Simulation summary

The reaction O-H* + B(OiPr)3 → O-B(OiPr)2* + iPrOH (first ligand exchange) on hydroxylated α-Al2O3(0001) with 15.3 bridging OH per nm² (1.37 nm² cell) was studied in r²SCAN+rVV10, where its energy of the slab's highest occupied state with respect to vacuum prior to reaction equals -5.57 eV, its energy of the slab's lowest unoccupied state relative to the vacuum level before reaction equals -0.60 eV, its vacuum-aligned highest occupied eigenvalue of the slab in the final state without any gas-phase product equals -5.29 eV and its vacuum-aligned lowest empty level of the slab after reaction and purge of any gaseous product equals -0.44 eV.

Within PBEsol ΔSCF on r²SCAN+rVV10 geometries, a surface In atom (bonded to 3 P, and to O of the adsorbate; 0.5 Å below the adsorbate-free surface's top heavy atom; one of 2 alike) beside intact adsorbed MoO2Cl2 on bare, unpassivated (110) InP (coverage 0.68 per nm²) (remark: its lab check passed, but had no case like this; its calibration, in a metal, may not carry over) is found to have an In 3d5/2 BE (vs. E_vac of the adsorbate-free surface, one-point calibration to experiment) of 449.17 eV.

Within hybrid DFT (HSE06), the Fe_{C} defect in C (Fd-3m, #227) (charge -1, spin 1/2, about C3v symmetry, nucleus: C with 4 C at 1.52 to 1.55 Å, 3.84 Å from the atom with the most spin, mean of 3 alike) is found to have a smallest-magnitude principal value of the ¹³C hyperfine tensor of 20.3 MHz, a ¹³C hyperfine tensor eigenvalue with the second-largest absolute value of 20.4 MHz, an A(¹³C) principal value (largest in magnitude) of 25.6 MHz and a part of the ¹³C hyperfine constant a_iso due to core-electron spin polarization of -1.39 MHz.

Within harmonic transition-state theory on RPBE//rev-vdW-DF2, the reaction Ti(N(CH3)2)3(Cp)* → Ti(CH3NCH2)(N(CH3)2)2(Cp)* + H* on N/Ti-terminated TiN(100) (remark: the barrier may be too low, as DFT didn't follow the whole path; the reactant is unbound in this method, so this means little) is found to have a log10 k_fwd (s⁻¹) at 200 °C of 2.7, a log10 k_fwd (s⁻¹) at 300 °C of 4.3 and a log10 k_fwd (s⁻¹) at 400 °C of 5.5.